{"formula": "NiB4", "sg": "R-3m", "case": "+2% biaxial strain in the (0001) plane, other dimensions held", "xc": "r2SCAN", "nearest-neighbor distance averaged over all atoms [Å]": 1.762, "minimum first-shell distance around B [Å]": 1.688, "largest B–ligand distance in the first coordination shell [Å]": 2.109}
{"formula": "B27 TiSi", "case": "(001)-plane biaxial strain: +1%, cell clamped out of plane", "xc": "r2SCAN", "nearest-neighbor distance averaged over all atoms [Å]": 2.489, "minimum first-shell distance around Si [Å]": 2.406, "largest Si–ligand distance in the first coordination shell [Å]": 2.767}